Computed values

Within r²SCAN+rVV10, the reaction [C5H7O2]* + MoOF4 → F* + [C5H7O2]MoOF3* at a full inhibitor layer of acetylacetone (enol) (bound by Hacac + OH* → C5H7O2* + H2O; 3.6 per nm²), less one molecule per cell, on a-Al2O3 (7.2 OH/nm²) (surface cell area 1.11 nm²) (remark: one patch of a glass that a learned potential made; the slab has a lower form) is found to have a Bader charge of the reacting Al atom at the transition state of 2.60 e, a Bader charge of the reacting O atom at the transition state of -1.33 e, a Bader charge of the reacting Mo atom at the transition state of 2.96 e and a Bader charge of the reacting F atom at the transition state of -0.75 e.